{"formula": "Si2N2O (amorphous, surface groups per nm²: 1.7 NH2, 3.4 OH, 3.4 NH)", "case": "etch step (*N)(*O)2Si(NH2) + HF(g) → (*N)(*O)SiF(NH2) + *OH (HF breaking the Si-O back bond), attack on the 1.63 Å bond of the Si with pre-reaction bonds to O (1.63, 1.64 Å) and N (1.71, 1.72 Å), in a cell of 1.18 nm²", "xc": "r²SCAN+rVV10", "remark": "one patch of a glass that a learned potential made; one site of one small amorphous model; the surface is metastable, as it has a lower form", "highest occupied level of the slab relative to the vacuum level before reaction [eV]": -5.58, "lowest unoccupied orbital energy of the initial slab on the absolute vacuum scale [eV]": -1.15}
{"formula": "bixbyite In2O3", "sg": "Ia-3", "case": "Mg on In's site next to Si on In's site, charge +1, spin 1/2, on the In site with 6 O at a mean 2.18 Å and the In site with 6 O at a mean 2.19 Å, about C1 symmetry, nucleus: In with 6 O at 2.12 to 2.29 Å, 2.24 Å from the atom with the most spin", "xc": "r²SCAN on HSE06 geometries", "remark": "a lower, rearranged state exists", "e²Qq/h of ¹¹⁵In [MHz]": 150, "spin-up minus spin-down electron count in the atom's Voronoi cell [electrons]": -0.005}
{"formula": "wurtzite Zn0.67Mg0.33O(0001) sandwiched between short-circuited B-terminated TiB2(0001) electrodes", "case": "8 cation planes thick, ordered alloy with zigzag chains of the rarer cation, AlB2-type TiB2 strained to fit the film, abrupt single-domain model, at the interface that the polarization points away from", "xc": "r²SCAN+rVV10", "remark": "not checked against measurements; the electrode is strained by up to 7.3%; an electrode reconstructed", "areal density of O(film)–B(electrode) contacts [per nm²]": 11.0, "length of the shortest contact between oxygen in the film and boron in the electrode [Å]": 1.47, "mean interfacial bond length between film O and electrode B [Å]": 1.53, "areal density of Mg(film)–B(electrode) contacts [per nm²]": 7.3, "length of the shortest contact between magnesium in the film and boron in the electrode [Å]": 2.59, "mean interfacial bond length between film Mg and electrode B [Å]": 2.64}
{"formula": "zincblende ZnO with 16.7% Mn cation substitution", "case": "zero stress, one Zn40Mn8O48 special quasirandom structure (SQS)", "xc": "PBEsol", "remark": "not checked against measurements; a structure has almost no gap, so the k-mesh may be too coarse; an electronic state is unsure", "total energy relative to the wurtzite structure [meV per formula unit]": 10.9}
{"formula": "Na2Si2O5 glass", "case": "one N2 molecule", "xc": "r²SCAN on r²SCAN+rVV10 geometries", "remark": "not checked against measurements; a learned potential made the glass", "solution energy E_sol at the lowest-energy site (gas-phase reference, negative = bound, median over 5 simulation cells) [eV]": 0.17}
{"formula": "SiC", "sg": "P63mc, No. 186", "case": "substitutional O on the C site at the (5,3) triple Shockley stacking fault on the (0001) plane, 4H, Zhdanov notation read toward the Si face, charge state 0, relative to the same defect on the bulk cubic site", "xc": "PBEsol on rescaled r²SCAN geometries (VASP)", "remark": "not checked against measurements; a lower structure may be missing", "segregation energy in a cubic-stacked layer 0.9 Å from the fault centre towards the cation face [eV]": -0.382, "site energy at 1.6 Å from the fault center toward the anion face (cubic stacking) [eV]": -0.613, "site energy at 4.1 Å from the fault center toward the anion face (cubic stacking) [eV]": -0.644}
{"formula": "the gas-phase dissociation PhPO3H2 → Ph + PO(OH)2", "case": "parent molecule: phenylphosphonic acid", "xc": "CCSD(T)//ωB97X-D3(BJ)", "remark": "not checked against measurements", "bond dissociation energy at 0 K [eV]": 4.42}
{"formula": "amorphous In-Zn mixed oxide with a molar In-to-Zn ratio of 1:1", "case": "O atom (bonded to 1 In and 3 Zn; 3.75 Å from the defect) at interstitial H (charge +1; as a hydroxyl; nearest metals Zn at 2.5 Å, Zn at 2.6 Å, Zn at 2.6 Å, In at 2.6 Å and In at 2.8 Å)", "xc": "LAK on r²SCAN geometries", "remark": "such values missed their lab check; a learned potential made the glass; the sign means little, as η is near 1", "¹⁷O quadrupole coupling C_Q (eQV_zz/h) [MHz]": -1.66}
{"formula": "amorphous multicomponent oxide with In, Ga and Zn cations in a mole ratio of 1:4:1", "case": "In atom (bonded to 6 O; 3.90 Å from the defect) at interstitial H (charge -1; as H on metal; nearest metals Ga at 1.6 Å, Zn at 1.8 Å, Ga at 2.8 Å, Ga at 2.9 Å and Ga at 3.0 Å)", "xc": "r²SCAN", "remark": "such values missed their lab check, which had only other elements; a learned potential made the glass; usually not the lowest form at this charge", "¹¹⁵In quadrupolar coupling constant C_Q [MHz]": 62, "η (EFG)": 0.52}
{"formula": "N2H4* dissociating to NH2NH* + H* on Ru(10-15) at 1.2 chd/nm²", "case": "1.69 nm² cell, chd: 1,3-cyclohexadiene", "xc": "harmonic transition-state theory on RPBE//rev-vdW-DF2", "remark": "any barrier to entering the layer is left out", "log10(reaction probability per collision from the gas) at 300 °C, site blocking by the layer ignored": -4.8}
{"formula": "the reaction MoOCl4(g) + Si3H8(g) → MoSi2(s) + SiCl4(g) + 3 H2(g) + H2O(g)", "xc": "rev-vdW-DF2", "remark": "this method missed its lab check, putting depositions too far uphill", "reaction energy without zero-point or thermal corrections [eV]": -4.33, "Gibbs free energy change at 200 °C for gaseous reactants and products each at 1 bar [eV]": -5.59, "Gibbs free energy change at 300 °C for gaseous reactants and products each at 1 bar [eV]": -5.85, "Gibbs free energy change at 400 °C for gaseous reactants and products each at 1 bar [eV]": -6.12}
{"formula": "CuAu-I ordered InGaAs2", "sg": "P-4m2", "case": "Si on In's site next to a vacancy of In, In and Ga in alternate (001) planes (the real alloy is mostly random), charge -1, Cs symmetry", "xc": "HSE06 at r²SCAN's lattice", "average Si–As bond length (4 bonds of the defect Si, 64-site supercell, single k-point) [Å]": 2.429}
{"formula": "gaseous MgCp(SiH3)⁻", "case": "doublet, anion of: (cyclopentadienyl)(silyl)magnesium", "xc": "ωB97X-D3(BJ)", "Hirshfeld charge q(Mg) [e]": 0.06, "net Hirshfeld charge on the C₅H₅ ligand [e]": -0.54, "Hirshfeld charge of the silyl group [e]": -0.52, "Hirshfeld atomic spin population of magnesium": 0.67, "cyclopentadienyl ligand spin population from Hirshfeld analysis": 0.14, "sum of Hirshfeld atomic spin populations over the silyl ligand": 0.18}
{"formula": "Al3Ti", "sg": "I4/mmm", "case": "free-standing 1.83 nm thick (112) film, D022 structure, 8 atomic layers", "xc": "RPBE on rescaled r²SCAN geometries", "remark": "functionals differ widely on its moments", "density of states at the Fermi level [states/(eV atom)]": 0.530}
{"formula": "gas-phase dissociative ionization e⁻ + ScCl3(OMe2) → ScCl2(OMe2)⁺ + Cl + 2 e⁻", "xc": "CCSD(T)//ωB97X-D3(BJ)", "remark": "not checked against measurements", "thermochemical onset at 0 K [eV]": 11.32}
{"formula": "Al", "sg": "Fm-3m, No. 225", "case": "substitutional Pt on the Al site at the 1/2⟨110⟩ 60° dislocation, 1/2⟨110⟩(111) slip system, dislocation line along ⟨110⟩, one defect every 8.5 Å along the dislocation", "xc": "PBEsol", "distance between Pt and its closest neighboring atom at the core [Å]": 2.64, "net charge of Pt at the dislocation core from Löwdin population analysis [e]": 0.47, "lowest-energy site to core center distance [Å]": 2.9, "excess Voronoi cell volume at its preferred segregation site in the solute-free core [%]": -2.3}